First-principles data

Within HSE06, Mn4MgSe2Te3 (I-4m2, tetragonal) is found to have a net spin moment of 2.00 μ_B/atom. Within WC, γ′-trinickel aluminide (Pm-3m, cubic) (+1.2% biaxial strain in the (110) plane) (remark: doubtful: the smearing may have much effect on the result) is found to have a net spin moment of 0.16 μ_B/atom. When unstrained Ni3Al (Pm-3m) is measured, the saturation moment per atom is 0.0563 μB (magnetization measurement). Within LDA, Cr3Si (trichromium silicide) (Fm-3m, cubic) (-1.6% uniaxial strain along [001]) (remark: doubtful) is found to have a net spin moment of 0.48 μ_B/atom. CoKO2 (P4/nmm, tetragonal) (-2% biaxial strain in the (001) plane) was studied in PBEsol (remark: not the ground state), where its net spin moment equals 0.98 μ_B/atom. Within AM05, RhPbCl6 (R-3m, rhombohedral) (on the lattice of BaRhCl6) is found to have a net spin moment of 0.10 μ_B/atom. Ni8Pt2FeMn (C2/m, monoclinic) was studied in r²SCAN, where its net spin moment equals 1.14 μ_B/atom. Within rVV10, MoN2F4 (P-1, triclinic) is found to have a net spin moment of 0.29 μ_B/atom. Within WC, ThCr2Si2-type Co2LaP2 is found to have a net spin moment of 0.21 μ_B/atom. Measurements on it find a saturation moment per atom of 0.156 μB (tetragonal, magnetic measurement). SnRuCo2 (Fm-3m, cubic) was studied in LDA, where its net spin moment equals 0.86 μ_B/atom. YTiCu2 (P4/mmm) was studied in LDA, where its net spin moment equals 0.00 μ_B/atom. Within LDA, VTe4 (C2/c, monoclinic) is found to have a net spin moment of 0.00 μ_B/atom. Within r²SCAN, Fe3Al2Ge (P-3m1) (remark: doubtful) is found to have a net spin moment of 0.19 μ_B/atom.